amorphous InGaZnO4 (cooled at 270 K/ps), O atom (bonded to 3 In and 1 Zn; 3.43 Å from the defect) at an O vacancy holding one H (charge +1; as H on metal; the missing O was bonded to 1 In and 3 Zn; nearest metals Zn at 1.9 Å, Zn at 2.3 Å, In at 2.6 Å, Zn at 2.9 Å and Ga at 3.2 Å)
functional: HSE06 on r²SCAN geometries
remark: such values missed their lab check; a learned potential made the glass; includes a lasting rearrangement of the glass
oxygen-17 quadrupolar coupling C_Q: 3.23 MHz